First-principles data

Within EAM (force field), tetragonal Fe-Co compound Fe₈Co (No. 139) is found to have a C44 of 119.9 GPa, a VRH Poisson's ratio of 0.305, a longitudinal wave speed cL in a polycrystal of 5.883 km/s, an aggregate shear-wave velocity VS of 3.118 km/s and a Debye characteristic temperature from elastic data of 457.6 K.

tetragonal AlRuNi₂C (aluminum ruthenium nickel carbide) (No. 123) was studied in MACE-MPA-0 (machine-learned potential), where its C44 equals 53.50 GPa, its VRH Poisson's ratio equals 0.328, its longitudinal wave speed cL in a polycrystal equals 6.172 km/s, its aggregate shear-wave velocity VS equals 3.126 km/s and its Debye characteristic temperature from elastic data equals 463.0 K.

Within DFT (r2SCAN), rhombohedral Ce-Rh-Al compound Ce₂Rh₃Al (No. 166) (at the lattice parameters of La₂Rh₃Al) (remark: doubtful) is found to have a C44 of 17.33 GPa, a VRH Poisson's ratio of 0.303, a longitudinal wave speed cL in a polycrystal of 3.855 km/s, an aggregate shear-wave velocity VS of 2.049 km/s and a Debye characteristic temperature from elastic data of 254.7 K.

Within PET-MAD-S 1.6+D3(BJ) (machine-learned potential), rhombohedral Ag₂TiCl₆ (silver titanium chloride) (No. 148) is found to have a C44 of 9.40 GPa, a VRH Poisson's ratio of 0.327, a longitudinal wave speed cL in a polycrystal of 3.029 km/s, an aggregate shear-wave velocity VS of 1.536 km/s and a Debye characteristic temperature from elastic data of 180.9 K.

tetragonal CsCuF₃ (cesium copper fluoride) (No. 127) was studied in MACE-MPA-0 (machine-learned potential), where its C44 equals 16.32 GPa, its VRH Poisson's ratio equals 0.210, its longitudinal wave speed cL in a polycrystal equals 3.083 km/s, its aggregate shear-wave velocity VS equals 1.869 km/s and its Debye characteristic temperature from elastic data equals 233.7 K.

Within MACE-MPA-0 (machine-learned potential), tetragonal Ag₆TaNbS₈ (silver tantalum niobium sulfide) (No. 115) is found to have a C44 of 7.19 GPa, a VRH Poisson's ratio of 0.287, a longitudinal wave speed cL in a polycrystal of 2.880 km/s, an aggregate shear-wave velocity VS of 1.575 km/s and a Debye characteristic temperature from elastic data of 169.6 K.

Within PET-MAD-S 1.6 (machine-learned potential), tetragonal Zn-Ti-Pt compound ZnTiPt₆ (No. 123) is found to have a C44 of 95.18 GPa, a VRH Poisson's ratio of 0.313, a longitudinal wave speed cL in a polycrystal of 4.108 km/s, an aggregate shear-wave velocity VS of 2.142 km/s and a Debye characteristic temperature from elastic data of 289.7 K.

Within SevenNet-l3i5 (machine-learned potential), ZnTaNi2 (P4/mmm) is found to have a C44 of 62.42 GPa, a VRH Poisson's ratio of 0.394, a longitudinal wave speed cL in a polycrystal of 4.572 km/s, an aggregate shear-wave velocity VS of 1.911 km/s and a Debye characteristic temperature from elastic data of 273.2 K.